[r2SCAN, of the electrons alone, at long wavelengths] Rb3Lu2(PO4)3 (C2/c): refractive index = 1.643, optical birefringence = 0.029
[Boltzmann equation in r2SCAN, with Zn's mass set to 24.3] Rh₂ZnO₄ (Fd-3m, No. 227), temperature: 300, mass of: Zn, mass: 24.3: relative coherence contribution to the lattice thermal conductivity at 300 K (BTE, r2SCAN, one element's mass changed) = 1 %, four-phonon contribution to the total scattering rate of heat-carrying phonons at 300 K with one element's mass modified (BTE, r2SCAN) = 4 %, κ-weighted median phonon MFP at 300 K with mass substitution on one element (Boltzmann transport, r2SCAN meta-GGA) = 216.8 nm